Calculated properties

DFT (r2SCAN) predicts that rhombohedral intermetallic Sc₄Ni₂RhAu (space group R3̄m) has a Re(ε) at 633 nm of -2.7 and an imaginary part of the dielectric constant at a wavelength of 633 nm of 7.8. r2SCAN+U+rVV10 gives monoclinic MoOCl₃ (molybdenum oxytrichloride) (space group P2₁/c) a modulus of rigidity (G) of 7.1 GPa, an E of 18.5 GPa, a Poisson's ratio σ of 0.29, a density of 3.17 g/cc, a modulus of hydrostatic compression of 14.0 GPa and a universal anisotropy index (5G_V/GR + KV/KR − 6) of 2.3. In experiments on it, the density is 3.151 g/cm³ (monoclinic, single crystal, X-ray density, X-ray diffraction). DFT (r2SCAN) gives orthorhombic bismuth gallium oxide Bi₃GaO₆ (space group Cmc2₁) a hole effective mass along the c axis of 2.3 m_0, a mh* (∥ b) of 2.7 m_0 and a mh* (∥ a) of 4.3 m_0. DFT (r2SCAN) gives monoclinic intermetallic La₅Zn₂In₅ (space group C2/m) a ⟨q_Bader⟩(La) of 1.22 e, a ⟨q_Bader⟩(Zn) of -0.55 e and a ⟨q_Bader⟩(In) of -1.00 e.